Simulation summary

According to r2SCAN, Hg2ZnS3 (Cmc21) has a maximum polar LO phonon wavenumber of 315 cm^-1.